Within r2SCAN meta-GGA, SrAs₂O₆ (#193) is found to have a u_rms of Sr along c at 298 K of 0.069 Å, a root-mean-square displacement of strontium perpendicular to the c axis at 298 K of 0.082 Å, a u_rms of As along c at 298 K of 0.071 Å, a root-mean-square displacement of arsenic perpendicular to the c axis at 298 K of 0.056 Å, a u_rms of O along c at 298 K of 0.083 Å and a root-mean-square displacement of oxygen perpendicular to the c axis at 298 K of 0.076 Å.
Within r²SCAN + SOC, holes in the valence band of β-BaB₄O₇ is found to have a thermopower at 600 K for a doping level of 1e+18 cm⁻³ of 782 uV/K, a thermopower at 600 K for a doping level of 1e+19 cm⁻³ of 584 uV/K, a thermopower at 600 K for a doping level of 1e+20 cm⁻³ of 385 uV/K and a thermopower at 600 K for a doping level of 1e+21 cm⁻³ of 184 uV/K.